Calculated properties

Cd5S3Te2 (Imm2) by Stillinger-Weber (force field) => lowest zone-center optical phonon frequency (negative if imaginary) 54.52 1/cm
Sc3Hf2NbIr6 (Cmmm) by MACE-MPA-0 (machine-learned potential) => lowest zone-center optical phonon frequency (negative if imaginary) 69.24 1/cm
tetragonal LaIr2Zn2 (I4/mmm) by N12 => lowest zone-center optical phonon frequency (negative if imaginary) 23.44 1/cm
tetragonal CoPt (P4/nmm) by DFT-LDA => lowest zone-center optical phonon frequency (negative if imaginary) 92.49 1/cm
RbRuO3 (R-3m) by SevenNet-l3i5 (machine-learned potential) => lowest zone-center optical phonon frequency (negative if imaginary) -143.8 1/cm
tetragonal Cs2CuAuCl6 (I4/mmm) by DFT (PBEsol) => lowest zone-center optical phonon frequency (negative if imaginary) 45.08 1/cm
tetragonal K2ZrI4Br2 (I4/m) by DFT (PBEsol) => lowest zone-center optical phonon frequency (negative if imaginary) -29.11 1/cm, mean clamped-ion dielectric constant 4.372, directionally averaged long-wavelength refractive index 2.091
Sr2BiTaO6 (Fm-3m) by AM05 => lowest zone-center optical phonon frequency (negative if imaginary) -203.9 1/cm
hexagonal neptunium triiodide (P63/m) by SevenNet-0+D3(BJ) (machine-learned potential) => lowest zone-center optical phonon frequency (negative if imaginary) 46.59 1/cm
LuSc5Se4P4 (P-1) by MACE-MPA-0 (machine-learned potential) => lowest zone-center optical phonon frequency (negative if imaginary) 70.63 1/cm
Cu6TiWSe8 (F-43m) by PET-OMAD-S (machine-learned potential) => lowest zone-center optical phonon frequency (negative if imaginary) 31.49 1/cm
monoclinic CaPdSn (P21/c) by r2SCAN meta-GGA => lowest zone-center optical phonon frequency (negative if imaginary) 43.62 1/cm